Computed values

Calculations on tetragonal VTaO4 (P-4m2, #115) with CHGNet 0.3.0 (machine-learned potential) yield a mean atomic volume of 11 Å^3/atom.